Task: estimate the GGA-PBEsol result for TiP (space group P63/mmc).
Answer: ω_log 26.4 meV, London magnetic penetration depth of the defect-free crystal 59 nm, coherence length ξ of the defect-free superconductor 2286 nm, λ⟨ω²⟩ 329 meV² and thermodynamic critical magnetic field at 0 K 2 mT